Calculated properties

Compound, Symmetry, Method, Remark, Magnetic moment per atom [μB per atom]
OsTeS, "P213, no. 198", DFT (PBE), -, 0.0
europium oxybromide, "P4/nmm, no. 129", r2SCAN meta-GGA, the magnetic order is undecided, 2.0
Fe2RhB, Cmcm, r2SCAN meta-GGA, the magnetic order is undecided, 0.0
KBaCoF6, "F-43m, no. 216", r²SCAN+U, -, 0.0
Na3Fe6O10, Cm, r²SCAN+U, the magnetic order is undecided, 0.2
BeWN2, "P63mc, no. 186", r2SCAN meta-GGA, -, 0.0
PbF3, "Cmme, no. 67", r²SCAN+rVV10, -, 0.0
Tl2Cd3Te4, "P-3m1, no. 164", r²SCAN+rVV10, -, 0.0